DFT results

| Compound | Symmetry | System | Theory | Cubic forces at classical thermal displacements percent of harmonic | Four phonon percent of heat carrying phonons scattering | Tunnelling percent of conductivity |
|---|---|---|---|---|---|---|
| strontium gallium tantalate | C2/m, #12 | at 600 K | DFT (r2SCAN) | 19 | 24 | 31 |
| ZnMnIn4S8 | Cm | at 300 K | r2SCAN+rVV10 | 20 | 9 | 3 |
| BiMgO(AsO₄) | P-1, #2 | at 300 K | DFT (r2SCAN) | 15 | 5 | 6 |
| Mg₆ZrO₈ | Fm-3m, #225 | at 600 K | DFT (r2SCAN) | 20 | 11 | 19 |
| magnesium hydrogen selenite | P2₁/c, #14 | at 300 K | DFT (r2SCAN) | 17 | 22 | 12 |
| ordered TiGe₀.₂₅Si₁.₇₅ | I2₁2₁2₁, #24 | at 600 K | DFT (r2SCAN) | 21 | 9 | 13 |
| La₂GeI₂ | R-3m, #166 | at 300 K | r2SCAN+rVV10 | 21 | 11 | 2 |
| MgSb₄Te₇ | P-3m1, #164 | at 300 K | r2SCAN+rVV10 | 21 | 8 | 15 |
| SrCaCuO3 | C2/m | at 300 K | DFT (r2SCAN) | 17 | 5 | 6 |
| CaLaBiFeO₆ | Pc, #7 | at 300 K | r2SCAN+U | 18 | 9 | 35 |
| AgGa₅S₈ | P-42m, #111 | at 600 K | DFT (r2SCAN) | 25 | 27 | 12 |
| Pr₄O₄Se₃ | Amm2, #38 | at 600 K | DFT (r2SCAN) | 24 | 11 | 11 |
| CsLaZnTe₃ | Cmcm, #63 | at 300 K | r2SCAN+rVV10 | 22 | 12 | 11 |
| TaMnCoAl | F-43m | at 300 K | DFT (r2SCAN) | 9 | 1 | 0.00 |
| Ca₃MgSn₂ | Ibam, #72 | at 300 K | DFT (r2SCAN) | 19 | 8 | 7 |
| Ba₂NiZrS₅ | Cmc2₁, #36 | at 300 K | r2SCAN+rVV10 | 20 | 10 | 9 |